Simulation summary

Compound & Space group & Case & Functional & Remark & Result \\
\hline
gaseous HNEtMe⁺ & - & doublet, cation of: ethylmethylamine & ωB97X-D3(BJ) & - & zero point energy (ZPE) 3.246 eV \\
HfC & Fm-3m, No. 225 & slip by 1/2[110] on the (001) plane & r2SCAN & not checked against measurements & γ_us (normal relaxation only) 3230 mJ/m²; u_max/u_slip on the γ-line, with relaxation only perpendicular to the slip plane 0.5; maximum restoring stress, relaxation along the plane normal only 30.80 GPa \\
amorphous In-Ga-Zn oxide (In:Ga:Zn = 1:4:1) & - & O atom (bonded to 3 Ga and 1 Zn; 2.29 Å from the defect) at an O vacancy holding one H (charge -1; as H on metal; the missing O was bonded to 3 Ga; nearest metals Ga at 1.8 Å, Ga at 2.0 Å, Ga at 2.3 Å, In at 2.8 Å and Ga at 2.9 Å) & HSE06 on r²SCAN geometries & such values missed their lab check; a learned potential made the glass; metals trap two of the electrons, and in HSE06 such forms are almost never as stable as charge +1; includes a lasting rearrangement of the glass & ¹⁷O quadrupole coupling constant (C_Q) 4.36 MHz \\
α-cristobalite SiO2(101) surface with a single-silanol density of 4.9 nm⁻² & - & reaction O-SiMe3* + ZnEt2 → O-ZnEt* + SiMe3Et (inhibitor's displacement; following O-H* + SiMe3(NMe2) → O-SiMe3* + HNMe2; the grafted Si is bonded to one O of the surface), surface cell area 1.63 nm² & r²SCAN+rVV10 & - & zero-point vibrational contribution to the activation energy out of the adsorbed precursor state -0.03 eV; zero-point correction to E_TS, with the separated reactants as the zero of energy -0.03 eV; ZPE correction to the adsorption energy of the unreacted adsorbed state 0.00 eV; difference in zero-point energy between the separated products and the separated reactants (products minus reactants) 0.00 eV \\